DFT results

Q: What does HSE06 with spin–orbit coupling give for electron transport in monoclinic Bi3O6Sc (P21/c)?
A: The Seebeck coefficient (1e+18 cm⁻³ doping, 300 K) is -433 μV/K, the Seebeck coefficient (1e+19 cm⁻³ doping, 300 K) is -240 μV/K, the Seebeck coefficient (1e+20 cm⁻³ doping, 300 K) is -85 μV/K and the Seebeck coefficient (1e+21 cm⁻³ doping, 300 K) is -73 μV/K.

Q: What does HSE06 with spin–orbit coupling give for electrons in Ag2CuPO4 (P1)?
A: The Seebeck coefficient (1e+18 cm⁻³ doping, 300 K) is -463 μV/K, the Seebeck coefficient (1e+19 cm⁻³ doping, 300 K) is -269 μV/K, the Seebeck coefficient (1e+20 cm⁻³ doping, 300 K) is -101 μV/K and the Seebeck coefficient (1e+21 cm⁻³ doping, 300 K) is -22 μV/K.